First-principles data

V3Zn3N (Fd-3m)
functional: r²SCAN
plasma frequency: 1.87 eV
rms Fermi velocity: 1.47 ×10⁵ m/s
resistivity times mean free path: 22.5 ×10⁻¹⁶ Ω m²

SrCu3Ge2 (C2/m)
functional: r²SCAN
plasma frequency: 4.37 eV
rms Fermi velocity: 5.60 ×10⁵ m/s
resistivity times mean free path: 15.4 ×10⁻¹⁶ Ω m²
lowest plasma frequency: 2.95 eV
highest plasma frequency: 6.01 eV
resistivity times mean free path along best axis: 8.53 ×10⁻¹⁶ Ω m²

CaCuVTe3 (P21/m)
functional: r2SCAN+rVV10
plasma frequency: 1.07 eV
rms Fermi velocity: 1.46 ×10⁵ m/s
resistivity times mean free path: 69.2 ×10⁻¹⁶ Ω m²
lowest plasma frequency: 0.84 eV
highest plasma frequency: 1.26 eV
resistivity times mean free path along best axis: 54.8 ×10⁻¹⁶ Ω m²

La3FeCu (C2/m)
functional: r²SCAN
plasma frequency: 2.29 eV
rms Fermi velocity: 2.53 ×10⁵ m/s
resistivity times mean free path: 25.8 ×10⁻¹⁶ Ω m²
lowest plasma frequency: 1.92 eV
highest plasma frequency: 2.59 eV
resistivity times mean free path along best axis: 20.3 ×10⁻¹⁶ Ω m²

Sr2LaMn2O7 (I4mm)
functional: r2SCAN+U
plasma frequency: 2.74 eV
rms Fermi velocity: 6.85 ×10⁵ m/s
resistivity times mean free path: 45.1 ×10⁻¹⁶ Ω m²
lowest plasma frequency: 0.41 eV
highest plasma frequency: 3.35 eV
resistivity times mean free path along best axis: 30.4 ×10⁻¹⁶ Ω m²

Mg3Sn5 (Cmmm)
functional: r²SCAN
plasma frequency: 6.99 eV
rms Fermi velocity: 10.4 ×10⁵ m/s
resistivity times mean free path: 11.3 ×10⁻¹⁶ Ω m²
lowest plasma frequency: 6.30 eV
highest plasma frequency: 7.41 eV
resistivity times mean free path along best axis: 10.2 ×10⁻¹⁶ Ω m²

Pd5Cu5B2 (F-43m)
functional: r²SCAN
plasma frequency: 3.08 eV
rms Fermi velocity: 4.00 ×10⁵ m/s
resistivity times mean free path: 22.9 ×10⁻¹⁶ Ω m²

Sc2Zn2Al (Immm)
functional: r²SCAN
plasma frequency: 4.19 eV
rms Fermi velocity: 3.81 ×10⁵ m/s
resistivity times mean free path: 11.8 ×10⁻¹⁶ Ω m²
lowest plasma frequency: 3.25 eV
highest plasma frequency: 4.85 eV
resistivity times mean free path along best axis: 9.24 ×10⁻¹⁶ Ω m²

BaMg4Ge2Si (P4/mmm)
functional: r²SCAN
plasma frequency: 1.19 eV
rms Fermi velocity: 3.72 ×10⁵ m/s
resistivity times mean free path: 141 ×10⁻¹⁶ Ω m²
lowest plasma frequency: 1.16 eV
highest plasma frequency: 1.21 eV
resistivity times mean free path along best axis: 136 ×10⁻¹⁶ Ω m²

BaPdAgSb2 (P4/nmm)
functional: r2SCAN+rVV10
plasma frequency: 3.74 eV
rms Fermi velocity: 6.02 ×10⁵ m/s
resistivity times mean free path: 22.5 ×10⁻¹⁶ Ω m²
lowest plasma frequency: 2.73 eV
highest plasma frequency: 4.16 eV
resistivity times mean free path along best axis: 18.8 ×10⁻¹⁶ Ω m²

DyAuSn (P6_3mc)
functional: r²SCAN
plasma frequency: 1.65 eV
rms Fermi velocity: 4.46 ×10⁵ m/s
resistivity times mean free path: 107 ×10⁻¹⁶ Ω m²
lowest plasma frequency: 1.08 eV
highest plasma frequency: 1.87 eV
resistivity times mean free path along best axis: 89.3 ×10⁻¹⁶ Ω m²

ScRh2Sb (P4/mmm)
functional: r²SCAN
plasma frequency: 5.23 eV
rms Fermi velocity: 4.90 ×10⁵ m/s
resistivity times mean free path: 9.63 ×10⁻¹⁶ Ω m²
lowest plasma frequency: 3.87 eV
highest plasma frequency: 7.22 eV
resistivity times mean free path along best axis: 5.58 ×10⁻¹⁶ Ω m²

CrZnAl2 (I4/mmm)
functional: r²SCAN
plasma frequency: 3.75 eV
rms Fermi velocity: 4.52 ×10⁵ m/s
resistivity times mean free path: 17.6 ×10⁻¹⁶ Ω m²
lowest plasma frequency: 3.57 eV
highest plasma frequency: 3.84 eV
resistivity times mean free path along best axis: 17.2 ×10⁻¹⁶ Ω m²

MnAuAl (P4/mmm)
functional: r²SCAN
plasma frequency: 5.92 eV
rms Fermi velocity: 7.89 ×10⁵ m/s
resistivity times mean free path: 12.2 ×10⁻¹⁶ Ω m²
lowest plasma frequency: 5.52 eV
highest plasma frequency: 6.11 eV
resistivity times mean free path along best axis: 10.8 ×10⁻¹⁶ Ω m²

Li3Cr2PaSe6 (C2/m)
functional: r²SCAN
plasma frequency: 1.22 eV
rms Fermi velocity: 2.15 ×10⁵ m/s
resistivity times mean free path: 76.6 ×10⁻¹⁶ Ω m²
lowest plasma frequency: 0.60 eV
highest plasma frequency: 1.52 eV
resistivity times mean free path along best axis: 51.9 ×10⁻¹⁶ Ω m²

VAgZn2 (P4/mmm)
functional: r²SCAN
plasma frequency: 3.71 eV
rms Fermi velocity: 4.97 ×10⁵ m/s
resistivity times mean free path: 19.6 ×10⁻¹⁶ Ω m²
lowest plasma frequency: 2.31 eV
highest plasma frequency: 4.24 eV
resistivity times mean free path along best axis: 15.3 ×10⁻¹⁶ Ω m²

Hf3ZnN (Cmcm)
functional: r²SCAN
plasma frequency: 3.91 eV
rms Fermi velocity: 3.95 ×10⁵ m/s
resistivity times mean free path: 13.8 ×10⁻¹⁶ Ω m²
lowest plasma frequency: 2.64 eV
highest plasma frequency: 5.42 eV
resistivity times mean free path along best axis: 8.03 ×10⁻¹⁶ Ω m²

VCoNiGa (I-4m2)
functional: r²SCAN
plasma frequency: 2.69 eV
rms Fermi velocity: 2.08 ×10⁵ m/s
resistivity times mean free path: 15.4 ×10⁻¹⁶ Ω m²
lowest plasma frequency: 2.42 eV
highest plasma frequency: 3.17 eV
resistivity times mean free path along best axis: 11.6 ×10⁻¹⁶ Ω m²

Ta3RuAl2C (Fd-3m)
functional: r²SCAN
plasma frequency: 2.46 eV
rms Fermi velocity: 3.29 ×10⁵ m/s
resistivity times mean free path: 29.7 ×10⁻¹⁶ Ω m²

La5Se6 (C2/m)
functional: r2SCAN+rVV10
plasma frequency: 3.41 eV
rms Fermi velocity: 5.32 ×10⁵ m/s
resistivity times mean free path: 23.2 ×10⁻¹⁶ Ω m²
lowest plasma frequency: 3.10 eV
highest plasma frequency: 3.70 eV
resistivity times mean free path along best axis: 19.8 ×10⁻¹⁶ Ω m²

EuPb (P4/mmm)
functional: r²SCAN
plasma frequency: 4.27 eV
rms Fermi velocity: 7.36 ×10⁵ m/s
resistivity times mean free path: 21.4 ×10⁻¹⁶ Ω m²
lowest plasma frequency: 1.40 eV
highest plasma frequency: 5.13 eV
resistivity times mean free path along best axis: 15.1 ×10⁻¹⁶ Ω m²

In5Te (Cmmm)
functional: r²SCAN
plasma frequency: 4.98 eV
rms Fermi velocity: 8.57 ×10⁵ m/s
resistivity times mean free path: 17.8 ×10⁻¹⁶ Ω m²
lowest plasma frequency: 4.57 eV
highest plasma frequency: 5.23 eV
resistivity times mean free path along best axis: 16.4 ×10⁻¹⁶ Ω m²

Ti3IrPd2 (P4/mmm)
functional: r²SCAN
plasma frequency: 4.34 eV
rms Fermi velocity: 3.48 ×10⁵ m/s
resistivity times mean free path: 9.54 ×10⁻¹⁶ Ω m²
lowest plasma frequency: 3.74 eV
highest plasma frequency: 4.60 eV
resistivity times mean free path along best axis: 8.55 ×10⁻¹⁶ Ω m²

V3Pd5 (Cmmm)
functional: r²SCAN
plasma frequency: 2.63 eV
rms Fermi velocity: 1.94 ×10⁵ m/s
resistivity times mean free path: 15.4 ×10⁻¹⁶ Ω m²
lowest plasma frequency: 2.32 eV
highest plasma frequency: 2.99 eV
resistivity times mean free path along best axis: 13.2 ×10⁻¹⁶ Ω m²

Y3AsP2 (I4/mmm)
functional: r²SCAN
plasma frequency: 1.64 eV
rms Fermi velocity: 5.71 ×10⁵ m/s
resistivity times mean free path: 107 ×10⁻¹⁶ Ω m²
lowest plasma frequency: 1.62 eV
highest plasma frequency: 1.69 eV
resistivity times mean free path along best axis: 98.2 ×10⁻¹⁶ Ω m²

Ca6RuSb2 (P-62m)
functional: r2SCAN+rVV10
plasma frequency: 1.02 eV
rms Fermi velocity: 1.90 ×10⁵ m/s
resistivity times mean free path: 113 ×10⁻¹⁶ Ω m²
lowest plasma frequency: 0.67 eV
highest plasma frequency: 1.49 eV
resistivity times mean free path along best axis: 61.0 ×10⁻¹⁶ Ω m²

Ag3Au4Ga (Immm)
functional: r²SCAN
plasma frequency: 7.35 eV
rms Fermi velocity: 11.7 ×10⁵ m/s
resistivity times mean free path: 11.0 ×10⁻¹⁶ Ω m²
lowest plasma frequency: 7.07 eV
highest plasma frequency: 7.79 eV
resistivity times mean free path along best axis: 9.72 ×10⁻¹⁶ Ω m²

SrPt2InGe (P2_1/m)
functional: r²SCAN
plasma frequency: 4.45 eV
rms Fermi velocity: 5.83 ×10⁵ m/s
resistivity times mean free path: 15.4 ×10⁻¹⁶ Ω m²
lowest plasma frequency: 3.82 eV
highest plasma frequency: 5.01 eV
resistivity times mean free path along best axis: 12.2 ×10⁻¹⁶ Ω m²

Y2Cu2Zn (P4/mbm)
functional: r²SCAN
plasma frequency: 4.23 eV
rms Fermi velocity: 3.96 ×10⁵ m/s
resistivity times mean free path: 12.3 ×10⁻¹⁶ Ω m²
lowest plasma frequency: 3.67 eV
highest plasma frequency: 5.16 eV
resistivity times mean free path along best axis: 8.64 ×10⁻¹⁶ Ω m²

Ir2NiGe (Fmmm)
functional: r²SCAN
plasma frequency: 2.18 eV
rms Fermi velocity: 2.03 ×10⁵ m/s
resistivity times mean free path: 24.6 ×10⁻¹⁶ Ω m²
lowest plasma frequency: 1.71 eV
highest plasma frequency: 2.61 eV
resistivity times mean free path along best axis: 18.0 ×10⁻¹⁶ Ω m²

Mg3IrGa (Pmmn)
functional: r²SCAN
plasma frequency: 5.27 eV
rms Fermi velocity: 6.68 ×10⁵ m/s
resistivity times mean free path: 12.6 ×10⁻¹⁶ Ω m²
lowest plasma frequency: 4.43 eV
highest plasma frequency: 5.98 eV
resistivity times mean free path along best axis: 9.59 ×10⁻¹⁶ Ω m²

Pd6Pt2Al (P4_2/mnm)
functional: r²SCAN
plasma frequency: 4.83 eV
rms Fermi velocity: 3.41 ×10⁵ m/s
resistivity times mean free path: 8.93 ×10⁻¹⁶ Ω m²
lowest plasma frequency: 4.69 eV
highest plasma frequency: 4.90 eV
resistivity times mean free path along best axis: 8.49 ×10⁻¹⁶ Ω m²